First-principles data

According to r2SCAN-D4//ωB97X-D3(BJ), the gas-phase dissociation MoO(OMe) → MoO + OCH3 (remark: not checked against measurements) has a bond dissociation energy (BDE) at 0 K of 4.36 eV.
At the r2SCAN meta-GGA level, the fcc Rh(111) / 4 atomic planes of Mo2N (fcc metal with ordered N in half of its octahedral holes)(001) / fcc Rh(111) junction (listed from the bottom up, matched at 15:5:15 surface cells, strained by up to 2.5%, each crystal's close-packed rows turned from the last one's by 4° then 4°, the two leads twinned) (remark: an idealized interface) shows an interlayer spacing between the Mo₂N and the upper Rh of 2.29 Å, a min. N-Rh interatomic distance, Mo₂N/Rh (top interface) of 2.17 Å and a min. Mo-Rh interatomic distance, Mo₂N/Rh (top interface) of 2.44 Å.
According to LAK on r2SCAN geometries, a Ga atom (bonded to 4 O; 2.60 Å from the defect) at an O vacancy (charge 0; the missing O was bonded to 1 In, 1 Ga and 1 Zn; nearest metals Zn at 2.2 Å, In at 2.2 Å, Ga at 2.6 Å, Zn at 3.2 Å and Zn at 3.3 Å) in underdense amorphous InGaZnO₄ of density 5.53 g/cm³ (remark: such values missed their lab check; a learned potential made the glass; it may ionize in a larger cell) has a NQCC C_Q for Ga-71 of 19.5 MHz.
At the DFT-LDA level, LaScO₃ perovskite ((001) epilayer, biaxial strain +1%, SG P21/m, pseudocubic a ≤ b, single domain, T = 0 K, const. strain) (remark: not checked against measurements) shows an average static permittivity ⟨εs⟩ of 31.6, a static εr perpendicular to the film surface of 28.5, a zero-frequency relative permittivity along a of 32.4, a static dielectric constant along b of 33.9 and an εc(0) of 28.5.